DFT results

CH3CH(CH3)OH* dissociation to CH3CH(CH3)O* and H* on the PhEt-covered Ru(0001) surface (1.3 PhEt/nm²), 1.59 nm² cell, PhEt: ethylbenzene
functional: rev-vdW-DF2
O-H distance in the transition state (breaking bond): 1.42 Å
magnitude of the transition state's imaginary frequency (rigid slab): 1165 cm-1
net Bader charge on the adsorbate in the transition state: -0.40 e
zero-point correction to the forward barrier: -0.24 eV

HCOOH* → HCOO* + H* on Cp-precovered Mo(321) (2.4 Cp/nm²), lateral cell area: 1.67 nm²
functional: rev-vdW-DF2
remark: the layer has a lower arrangement that the search missed
O-H distance in the transition state (breaking bond): 1.26 Å
magnitude of the transition state's imaginary frequency (rigid slab): 1293 cm-1
net Bader charge on the adsorbate in the transition state: -1.32 e
zero-point correction to the forward barrier: -0.17 eV